Computed values

| formula | symmetry | theory | remark | result |
|---|---|---|---|---|
| Sr2CoTeSe5 | P1, triclinic | DFT (r2SCAN) | the magnetic order is undecided | maximum atomic magnetic moment μ_max 1.27 μB; μ0M 0.04 T; spin polarization ratio at the Fermi energy (absolute value) 57 %; E(lowest non-FM order) − E(FM) 0.0 meV per magnetic atom |
| V5Pd4Au6 | C2/m, monoclinic | DFT (r2SCAN) | - | maximum atomic magnetic moment μ_max 2.02 μB; μ0M 0.00 T; spin polarization ratio at the Fermi energy (absolute value) 0.00 % |
| Cr2MnGe | P-42m, tetragonal | DFT (r2SCAN) | the magnetic order is undecided | maximum atomic magnetic moment μ_max 3.92 μB; μ0M 0.05 T; spin polarization ratio at the Fermi energy (absolute value) 7 % |
| Mg3V4(PO4)6 | P-1, triclinic | r2SCAN+U | - | maximum atomic magnetic moment μ_max 1.51 μB; μ0M 0.00 T; E(lowest non-FM order) − E(FM) -10 meV per magnetic atom |